{"formula": "orthorhombic Ca2IrLa", "sg": "Pnma, orthorhombic", "xc": "DFT-r2SCAN", "absorption of a small sphere in water (400 to 700 nm) [μm²/μm³]": 23, "absorption of a small sphere in water (700 to 1350 nm) [μm²/μm³]": 7.0}
{"formula": "tetragonal Ag2PdY3", "sg": "P4/mmm, tetragonal", "xc": "DFT-r2SCAN", "absorption of a small sphere in water (400 to 700 nm) [μm²/μm³]": 35, "absorption of a small sphere in water (700 to 1350 nm) [μm²/μm³]": 7.2}
{"formula": "monoclinic Mg2Pd3Pt4", "sg": "C2/m, monoclinic", "xc": "DFT-r2SCAN", "absorption of a small sphere in water (400 to 700 nm) [μm²/μm³]": 14, "absorption of a small sphere in water (700 to 1350 nm) [μm²/μm³]": 3.6}
{"formula": "orthorhombic AlIn3La2", "sg": "Fmmm, orthorhombic", "xc": "DFT-r2SCAN", "absorption of a small sphere in water (400 to 700 nm) [μm²/μm³]": 17, "absorption of a small sphere in water (700 to 1350 nm) [μm²/μm³]": 4.3}
{"formula": "tetragonal Rh2ScSi2", "sg": "I4/mmm, tetragonal", "xc": "DFT-r2SCAN", "absorption of a small sphere in water (400 to 700 nm) [μm²/μm³]": 20, "absorption of a small sphere in water (700 to 1350 nm) [μm²/μm³]": 5.0}
{"formula": "orthorhombic AsLa2Pt8", "sg": "Amm2, orthorhombic", "xc": "DFT-r2SCAN", "absorption of a small sphere in water (400 to 700 nm) [μm²/μm³]": 16, "absorption of a small sphere in water (700 to 1350 nm) [μm²/μm³]": 4.1}
{"formula": "tetragonal IrNi5Zn4", "sg": "P4/mmm, tetragonal", "xc": "DFT-r2SCAN", "absorption of a small sphere in water (400 to 700 nm) [μm²/μm³]": 20, "absorption of a small sphere in water (700 to 1350 nm) [μm²/μm³]": 4.3}
{"formula": "Sr2Ni4ZnAs3", "sg": "P-4m2", "xc": "DFT-r2SCAN", "absorption of a small sphere in water (400 to 700 nm) [μm²/μm³]": 29, "absorption of a small sphere in water (700 to 1350 nm) [μm²/μm³]": 7.0}
{"formula": "tetragonal Hf2Ni9Zr", "sg": "P4/mmm, tetragonal", "xc": "DFT-r2SCAN", "absorption of a small sphere in water (400 to 700 nm) [μm²/μm³]": 7.8, "absorption of a small sphere in water (700 to 1350 nm) [μm²/μm³]": 1.5}
{"formula": "Nd2Zn5Pb", "sg": "Cmcm", "xc": "DFT-r2SCAN", "absorption of a small sphere in water (400 to 700 nm) [μm²/μm³]": 12, "absorption of a small sphere in water (700 to 1350 nm) [μm²/μm³]": 5.2}
{"formula": "Pt8Cu2Au", "sg": "C2/m", "xc": "DFT-r2SCAN", "absorption of a small sphere in water (400 to 700 nm) [μm²/μm³]": 13, "absorption of a small sphere in water (700 to 1350 nm) [μm²/μm³]": 2.3}
{"formula": "orthorhombic CaGa5Rh2", "sg": "Immm, orthorhombic", "xc": "DFT-r2SCAN", "absorption of a small sphere in water (400 to 700 nm) [μm²/μm³]": 20, "absorption of a small sphere in water (700 to 1350 nm) [μm²/μm³]": 5.3}